First-principles data

DFT-r2SCAN run on MgGeP2 (magnesium germanium phosphide) in P-4m2 finished: electron band mass = 0.20 mₑ
DFT-r2SCAN run on Ir2MgZr2 in P4/mbm finished: ΔH_f = -0.75 eV/atom
DFT-r2SCAN run on Zr2RhAu6 in C2/m finished: interband ε_2 at 0.5 eV = 47, interband ε_2 at 0.75 eV = 36, interband ε_2 at 1 eV = 27, interband ε_2 at 1.25 eV = 26, interband ε_2 at 1.5 eV = 24, interband ε_2 at 2 eV = 23
DFT-HSE06 run on Br4I2K2Ti in C2/m finished: theoretical band gap = 2.27 eV
r²SCAN+U run on MnNa5O4 in Pmn2_1 finished: elastic constant C44 = 22.2 GPa, elastic constant C55 = 34.8 GPa, elastic constant C66 = 36.2 GPa
r²SCAN+rVV10 run on BaZrSe3 (barium zirconium selenide) in Pnma finished: b-axis electron effective mass = 0.38 mₑ, electron effective mass along [100] = 1.2 mₑ, m_e* along c = 1.6 mₑ
r²SCAN + spin-orbit coupling run on Li3Mn2ScSe6 in C2/m finished: MCA constant = 0.16 MJ/m³, magnetic anisotropy energy (MAE) = 0.12 meV per magnetic atom, μ₀H_a = 1.0 T, κ (magnetic hardness) = 1.13, upper bound on (BH)_max = 31 kJ/m³, spin-only magnetisation = 0.40 T
r²SCAN+U shifted to the HSE06 gap run on FeO6PuSr2 in P2_1/c finished: theoretical optical absorption onset relative to E_g = 0.21 eV, direct absorption onset at α = 10 μm⁻¹ = 3.80 eV, direct-transition absorption coefficient α(589 nm) = 0.00 per μm, η_max of an ideal 0.5 μm thick solar cell (direct transitions only) = 4.3 %
r²SCAN shifted to the HSE06 gap run on monoclinic stannous fluoride finished: RI at 589 nm (along b) = 1.87, refractive index at 21° from [001] at a wavelength of 589 nm = 1.93, n(589 nm) at 41° from the a axis = 1.98
r²SCAN+U run on Ca2MnO6Sb in P-1 finished: electron effective mass at 5° from the b axis = 1.7 mₑ, electron m* at 19° relative to [10−1] = 1.9 mₑ, electron m* at 8° relative to [101] = 2.3 mₑ
DFT-r2SCAN run on MgMn3Pd4 in Fmmm finished: elastic constant C44 = 86.4 GPa, elastic constant C55 = 54.1 GPa, elastic constant C66 = 89.6 GPa
r²SCAN+rVV10 run on Se5Sn5Te in C2/m finished: spectral reflectance R(λ) at 450 nm = 57 %, spectral reflectance R(λ) at 550 nm = 58 %, spectral reflectance R(λ) at 633 nm = 52 %, spectral reflectance R(λ) at 650 nm = 51 %
DFT-r2SCAN run on HfIr9Sc2 in P4/mmm, Mössbauer signal from 193Ir nuclei finished: ⟨δ⟩ relative to Ir metal = 0.62 mm/s
DFT-r2SCAN run on Rh2AuSn4 in R-3m finished: average Bader charge of Rh = -0.86 e, average Bader charge of Au = -0.70 e, average Bader charge of Sn = 0.61 e
DFT-r2SCAN run on KAcO2 in R-3m finished: electron density-of-states effective mass = 0.40 mₑ, effective density of states at the conduction band edge at 300 K = 6.3e+18 cm⁻³, E_CB2 − E_CB1 = 2.55 eV, hole mass = 2.1 mₑ, hole density-of-states effective mass = 5.8 mₑ, N_v at 300 K = 3.5e+20 cm⁻³
DFT-r2SCAN run on AlCFeSc2 in P4/mmm finished: average volume per atom = 15.5 A^3/atom
DFT-r2SCAN run on Ag4F6Mg in P4/mnc finished: energy separation ΔE to the next valence band = 0.00 eV
DFT-r2SCAN run on NbPd5Zn4 in P4/mmm finished: density of states at the Fermi level = 0.35 per eV per atom
DFT-r2SCAN run on As3GeRh4 in Pm finished: rigidity modulus = 73.9 GPa, E-modulus = 194 GPa, Poisson's coefficient ν = 0.32, ρ_calc = 9.53 g/cm³, B = 175 GPa, A_U = 0.27
DFT-r2SCAN run on Ni6RuCu in P4/mmm finished: elastic constant C11 = 285 GPa, elastic constant C12 = 164 GPa, elastic constant C13 = 182 GPa, elastic constant C33 = 278 GPa, elastic constant C44 = 138 GPa, elastic constant C66 = 124 GPa
DFT-r2SCAN run on Co2Ni5Rh in Pbam finished: average Bader volume per Co atom = 10.3 Å^3, average Bader volume per Ni atom = 10.8 Å^3, average Bader volume per Rh atom = 14.5 Å^3
DFT-r2SCAN run on Ag3ZnGa12 in P4/mmm finished: 400–700 nm absorption cross section per volume of a sphere in water in the small-particle limit = 3.8 μm²/μm³, 700–1350 nm absorption cross section per volume of a sphere in water in the small-particle limit = 1.2 μm²/μm³
DFT-r2SCAN run on Na3OsN2 in P21/c finished: theoretical band gap = 0.94 eV
DFT-r2SCAN run on ScMo2O7F in P2/c finished: average Bader charge of Sc = 2.24 e, average Bader charge of Mo = 2.84 e, average Bader charge of O = -1.02 e, average Bader charge of F = -0.77 e
DFT-HSE06 run on Ce4O7Se3Si2 in I4_1/amd finished: theoretical minimum direct band gap = 3.18 eV
r²SCAN+U run on FeNa2O6Te in R3 finished: magnetisation μ_0M = 0.38 T
DFT-r2SCAN run on Li3ScSe3 in R-3 finished: m_e* (∥ ab) = 1.9 mₑ, m_e* along c = 3.3 mₑ
r²SCAN+rVV10 shifted to the HSE06 gap run on KLuS2 (potassium lutetium sulfide) in P6_3/mmc finished: direct absorption onset at α = 1 μm⁻¹ = 4.17 eV, theoretical optical absorption onset relative to E_g = 0.87 eV, direct absorption onset at α = 10 μm⁻¹ = 4.23 eV, direct-transition absorption coefficient α(589 nm) = 0.00 per μm, η_max of an ideal 0.5 μm thick solar cell (direct transitions only) = 0.0 %
DFT-r2SCAN run on HoPt3 in Pm-3m finished: average Bader charge of Ho = 1.71 e, average Bader charge of Pt = -0.57 e
DFT-r2SCAN run on CrMnIr6 in P-6m2 finished: average volume per atom = 13.8 A^3/atom
r²SCAN+rVV10 run on Cl3KNaRb in P2_1/m finished: b-axis electron effective mass = 0.44 mₑ, effective mass of electrons at an angle of 17° to the crystallographic c axis = 0.45 mₑ, effective mass of conduction electrons along a direction inclined 17° to the reciprocal lattice vector a* = 0.46 mₑ
r²SCAN+U run on Cl3NPu2 in Iba2 finished: NN Pu–N separation = 2.25 Å, NN Pu–Cl separation = 2.83 Å